transition-state theory on HSE06-D3(BJ)//r2SCAN+rVV10 gives the reaction O-H* + InCp → O-In* + CpH (InCp = (cyclopentadienyl)indium) at a full inhibitor layer of (dimethylamino)trimethylsilane (bound by SiMe3(NMe2) + H* → SiC3H9* + C2H7N; 2.8 per nm²), less one molecule per cell, on a-SiO$_{2}$ with an OH site density of 4.1 sites/nm² (1.45 nm² cell, gas at 10 Pa) (remark: not checked against measurements; one patch of a glass that a learned potential made; the slab has a lower form; with estimated vibrations) a Arrhenius activation energy of the reaction from the adsorbed state (250 °C) of 0.79 eV, a log10 of the rate constant of the reaction from the adsorbed state in s⁻¹ (250 °C) of 5.2, a log10 of the reverse rate constant in s⁻¹ (250 °C) of 6.6, a Arrhenius activation energy of desorption of the gaseous product (250 °C) of 0.46 eV, a log10 of the rate constant of desorption of the gaseous product in s⁻¹ (250 °C) of 11.4 and a log10 of the reaction probability per collision (250 °C) of -5.6.
r2SCAN with HSE06 band edges + a polaron self-interaction correction gives Ga on Hf's site in HfSiO4 (I41/amd) (in the growth that favours it most, with chemical potentials relative to the elements of -3.57 eV for Ga and -9.45 eV for Hf) (remark: not checked against measurements) a formation energy with Fermi level at valence band top (charge 0) of 3.33 eV.
transition-state theory on optB88-vdW//r2SCAN+rVV10 gives tetrakis(dimethylamido)zirconium adsorbed on a full inhibitor layer of acetylacetone (enol) (bound by Hacac → C5H7O2* + ½ H2; 3.4 per nm²) on TiN(100) (clean surface) (1.78 nm² cell, gas at 10 Pa) (remark: not checked against measurements; its electronic state is in doubt; with estimated vibrations) a log10 of the equilibrium fractional coverage by the intact molecule, ignoring reactions (250 °C) of -7.2.
CCSD(T)//PBE0-D3(BJ) predicts that the gas-phase reaction In(nBu)Cl2 → InHCl2 + C4H8 (C4H8: 1-butene) (remark: not checked against measurements) has a reaction enthalpy at 298 K of 112.1 kJ/mol.
rev-vdW-DF2//r2SCAN+rVV10 predicts that the reaction SiH2* → Si* + H2(g) (elimination from an adsorbed fragment; the group's H leaves with one of its own H atoms) bridging neighbouring atoms of two dimers in one row (Ge and Ge) on otherwise H-covered Si(001)-2×1, with its top layer of Ge (2.36 nm² cell) (remark: not checked against measurements) has a reaction energy (to the separated products) of 1.00 eV, a reaction energy (to the adsorbed products, before desorption) of 0.98 eV and a desorption energy of the gaseous product of 0.02 eV.
HSE06 on r2SCAN geometries predicts that an O atom (bonded to 2 In and 2 Zn at 1.97 to 2.24 Å) in amorphous indium gallium zinc oxide with an atomic ratio of In:Ga:Zn = 5:1:6 (defect-free, quenched sample 3) (remark: such values missed their lab check; a learned potential made the glass; the sign means little, as η is near 1) has a quadrupole coupling C_Q of ¹⁷O of -2.26 MHz.
harmonic transition-state theory on optB88-vdW//rev-vdW-DF2 predicts that the reaction CH2C(CH2)NH* → CH2C(CH2)N* + H* on Cu(111) (remark: the same calculation in rev-vdW-DF2 missed its lab check on barriers) has a log10 of the forward rate constant in s⁻¹ (200 °C) of -3.1, a log10 of the forward rate constant in s⁻¹ (300 °C) of -0.2, a log10 of the forward rate constant in s⁻¹ (400 °C) of 1.8 and a log10 of the backward rate constant in s⁻¹ (300 °C, per site at unit coverages) of 5.1.
ωB97X-D3(BJ) gives the gas-phase abstraction SiF4 + SiH3 → SiF3 + SiH3F a Si-F distance (new bond in the second product) of 1.61 Å, a Si-F Mayer bond order (new bond in the second product) of 1.06 and a Hirshfeld charge on the Si in the second product of 0.43 e.
r2SCAN-D4//ωB97X-D3(BJ) predicts that the gas-phase dissociative ionization e⁻ + MoF5(NHtBu) → MoF4(NHtBu)⁺ + F + 2 e⁻ (remark: not checked against measurements) has a thermochemical threshold energy at 0 K of 11.96 eV.
r²SCAN gives an O atom (bonded to 2 In and 1 Ga; 2.66 Å from the defect) at interstitial H (charge -1; as a hydroxyl; nearest metals Ga at 2.4 Å, In at 2.5 Å, Zn at 2.7 Å, In at 2.9 Å and In at 3.0 Å) in amorphous InGaZnO4 of low density (4.75 g/cm³) (remark: such values missed their lab check; a learned potential made the glass; metals trap two of the electrons, and in HSE06 such forms are almost never as stable as charge +1) a quadrupole coupling C_Q of ¹⁷O of 5.23 MHz and a field-gradient asymmetry η of 0.88.
GGA-PBEsol predicts that Zr2CuSi4 (Cmcm) (r2SCAN structure, axes c < a < b) has a mean Fermi velocity of 5.16 ×10⁵ m/s.
ωB97M-V//ωB97X-D3(BJ) predicts that the gas-phase ion-pair formation e⁻ + SnF(dmamp) → Sn(dmamp)⁺ + F⁻ + e⁻ (dmamp: 1-dimethylamino-2-methyl-2-propoxo) (remark: not checked against measurements) has a thermochemical threshold energy at 0 K of 7.52 eV.